DFT results

[r2SCAN+D3(BJ)] W2SSe3 (P3m1), +0.75% uniaxial deformation along [1-100]: lattice constant a = 3.281 Å, lattice constant c = 12.89 Å, density = 8.838 g/cm³, mean distance to the nearest neighbour = 2.488 Å, shortest distance from W to its first shell of neighbours = 2.419 Å, longest distance from W to its first shell of neighbours = 2.535 Å
[PBE+U] MnKCsF6 (F-43m): largest spin moment on one atom = 2.931 μB